Within r²SCAN, V₃MnPd₁₂ [P4/mmm, no. 123] is found to have an average Bader volume of V of 10.1 Å3, an average Bader volume of Mn of 11.1 Å3 and an average Bader volume of Pd of 16.1 Å3.